DFT results

orthorhombic ordered Ta2.5Nb1.5Pt (No. 38) by DFT (LDA) (remark: doubtful: it includes the strain energy of another functional's geometry) → formation energy -0.21 eV per atom